Simulation summary

Within r²SCAN with semicore states, a Zn atom (bonded to 5 O at 2.01 to 2.47 Å) in a-GaZnO (Ga:Zn = 1:5) (defect-free, melt-quenched sample 6) (remark: such values missed their lab check; a learned potential made the glass) is found to have a ⁶⁷Zn quadrupole coupling C_Q (eQV_zz/h) of -17.5 MHz. Within HSE06 on r²SCAN geometries, a Zn atom (bonded to 4 O; 3.97 Å from the defect) at an O vacancy holding two H (charge +2; as one H on metal and a hydroxyl; the missing O was bonded to 2 Ga and 1 Zn; nearest metals Zn at 1.7 Å, Ga at 1.8 Å, Ga at 3.0 Å, Ga at 3.1 Å and Ga at 3.6 Å) in a-GaZnO (Ga:Zn = 1:1) (remark: such values missed their lab check; a learned potential made the glass; includes a lasting rearrangement of the glass) is found to have a ⁶⁷Zn quadrupole coupling C_Q (eQV_zz/h) of 15.9 MHz. Within r²SCAN, a Zn atom (bonded to 4 O; to 5 O without the defect; 3.76 Å from the defect) at an O vacancy holding one H (charge -1; as H on metal; the missing O was bonded to 1 Ga and 3 Zn; nearest metals Zn at 1.3 Å, Ga at 1.7 Å, Zn at 2.0 Å, Zn at 2.1 Å and Zn at 3.2 Å) in a-GaZnO (Ga:Zn = 1:2) (remark: such values missed their lab check; a learned potential made the glass; it may ionize in a larger cell; metals trap two of the electrons, and in HSE06 such forms are almost never as stable as charge +1) is found to have a ⁶⁷Zn quadrupole coupling C_Q (eQV_zz/h) of -33.1 MHz and a quadrupolar asymmetry parameter η_Q of 0.50. Within HSE06 on r²SCAN geometries, a Zn atom (bonded to 4 O; 2.27 Å from the defect) at an O vacancy holding one H (charge -1; as H on metal; the missing O was bonded to 2 In and 2 Zn; nearest metals Zn at 1.7 Å, In at 2.2 Å, Zn at 2.3 Å, In at 2.6 Å and Zn at 3.7 Å) in non-crystalline In–Ga–Zn oxide with [In]:[Ga]:[Zn] = 3:1:1 (remark: such values missed their lab check; a learned potential made the glass; it may ionize in a larger cell; metals trap two of the electrons, and in HSE06 such forms are almost never as stable as charge +1) is found to have a ⁶⁷Zn quadrupole coupling C_Q (eQV_zz/h) of -27.0 MHz. Within r²SCAN with semicore states, a Zn atom (bonded to 3 O at 1.89 to 1.93 Å) in a-InZnO (In:Zn = 1:2) (defect-free, melt-quenched sample 7) (remark: such values missed their lab check; a learned potential made the glass) is found to have a ⁶⁷Zn quadrupole coupling C_Q (eQV_zz/h) of 53.4 MHz. Within LAK on r²SCAN geometries, a Zn atom (bonded to 4 O; 3.90 Å from the defect) at interstitial H (charge -1; as H on metal; nearest metals Zn at 1.7 Å, Zn at 1.7 Å, Zn at 1.7 Å, Zn at 3.3 Å and Zn at 3.4 Å) in amorphous In-Zn oxide (In:Zn = 1:5) (remark: such values missed their lab check; a learned potential made the glass; usually not the lowest form at this charge) is found to have a ⁶⁷Zn quadrupole coupling C_Q (eQV_zz/h) of 14.1 MHz. Within r²SCAN, a Zn atom (bonded to 4 O; 3.39 Å from the defect) at interstitial H (charge -1; as a hydroxyl; nearest metals Zn at 2.5 Å, Zn at 2.5 Å, Zn at 2.7 Å, Ga at 2.8 Å and In at 3.1 Å) in non-crystalline In–Ga–Zn oxide with [In]:[Ga]:[Zn] = 1:1:2 (remark: such values missed their lab check; a learned potential made the glass; it may ionize in a larger cell; metals trap two of the electrons, and in HSE06 such forms are almost never as stable as charge +1; includes a lasting rearrangement of the glass) is found to have a ⁶⁷Zn quadrupole coupling C_Q (eQV_zz/h) of 20.0 MHz and a quadrupolar asymmetry parameter η_Q of 0.54. Within LAK on r²SCAN geometries, a Zn atom (bonded to 4 O at 1.87 to 2.06 Å) in amorphous InGaZnO4 (cooled at 3 K/ps) (defect-free, quenched sample 6) (remark: such values missed their lab check; a learned potential made the glass) is found to have a ⁶⁷Zn quadrupole coupling C_Q (eQV_zz/h) of 20.8 MHz.